compound; space group; system; functional; result; measured
Sc2Ge2Te5; #164; uniaxial strain ∥ [0001]: -3.6%; rev-vdW-DF2; "lattice constant a 4.206 angstrom; c 16.45 angstrom; crystal density 5.754 g/cm³; mean NN distance 2.909 angstrom; minimum first-shell distance around Te 2.840 angstrom; maximum distance from Te to its first-shell neighbors 3.050 angstrom"; -
Bi; P4/nmm; at 0.5 GPa; DFT-PBEsol; "lattice constant a 4.519 angstrom; c 3.225 angstrom; crystal density 10.54 g/cm³; mean NN distance 3.214 angstrom; minimum first-shell distance around Bi 3.214 angstrom; maximum distance from Bi to its first-shell neighbors 3.225 angstrom"; Bi (R-3m) at ambient pressure: density = 9.78 g/cm³
TaSbCl; #156; pressure: 4 GPa; PBE+D3(BJ); "lattice constant a 3.109 angstrom; c 7.208 angstrom; crystal density 9.306 g/cm³; mean NN distance 2.653 angstrom; minimum first-shell distance around Sb 2.943 angstrom; maximum distance from Sb to its first-shell neighbors 3.109 angstrom"; -
Al4ZnAg2Pd; #38; +0.8% (010) biaxial strain; DFT-PBEsol; "lattice constant a 8.273 angstrom; b lattice parameter 2.930 angstrom; c 10.40 angstrom; crystal density 6.526 g/cm³; mean NN distance 2.644 angstrom; minimum first-shell distance around Ag 2.788 angstrom"; -